Computed values

According to DFT-r2SCAN, ScHfSb (I4/mmm, tetragonal) has a reflectance dip wavelength of 490 nm and a R_min at the reflectivity dip of 34 %.

According to DFT-r2SCAN, Y3HfRh4 (P4/mmm, tetragonal) has a reflectance dip wavelength of 440 nm and a R_min at the reflectivity dip of 33 %.

According to r2SCAN+rVV10, RbCuPtSe3 (P21/m, monoclinic) has a reflectance dip wavelength of 490 nm and a R_min at the reflectivity dip of 26 %.

At the r2SCAN+rVV10 level, La6SnS5 (C2/m, monoclinic) shows a reflectance dip wavelength of 520 nm and a R_min at the reflectivity dip of 23 %.

At the DFT-r2SCAN level, Hf3Cu4Si4 (Immm, orthorhombic) shows a reflectance dip wavelength of 700 nm and a R_min at the reflectivity dip of 46 %.

According to DFT-r2SCAN, Zn9GaAl2 (P4/mmm) has a reflectance dip wavelength of 530 nm and a R_min at the reflectivity dip of 74 %.

At the DFT-r2SCAN level, Ca4Ag2ZnGa (R-3m, rhombohedral) shows a reflectance dip wavelength of 550 nm and a R_min at the reflectivity dip of 32 %.

At the DFT-r2SCAN level, NiIrCuSn (F-43m, cubic) shows a reflectance dip wavelength of 590 nm and a R_min at the reflectivity dip of 46 %.

According to DFT-r2SCAN, Y2Pd4AlSn3 (P-4m2) has a reflectance dip wavelength of 390 nm and a R_min at the reflectivity dip of 36 %.

At the DFT-r2SCAN level, Sc2Rh5In (Pbam, orthorhombic) shows a reflectance dip wavelength of 670 nm and a R_min at the reflectivity dip of 47 %.

According to DFT-r2SCAN, Zr7Bi (Fm-3m, cubic) has a reflectance dip wavelength of 570 nm and a R_min at the reflectivity dip of 52 %.

At the DFT-r2SCAN level, La2Ni4AgGe3 (P-4m2, tetragonal) shows a reflectance dip wavelength of 720 nm and a R_min at the reflectivity dip of 52 %.

At the DFT-r2SCAN level, Na3CuAs3 (C2/m, monoclinic) shows a reflectance dip wavelength of 530 nm and a R_min at the reflectivity dip of 27 %.

At the DFT-r2SCAN level, Mg3AuZn2 (Cmmm) shows a reflectance dip wavelength of 410 nm and a R_min at the reflectivity dip of 75 %.

According to r2SCAN+rVV10, CuBi (Pmma) has a reflectance dip wavelength of 520 nm and a R_min at the reflectivity dip of 55 %.

At the r2SCAN+U level, Sr3Fe2GeO9 (P-3m1, trigonal) shows a reflectance dip wavelength of 570 nm and a R_min at the reflectivity dip of 14 %.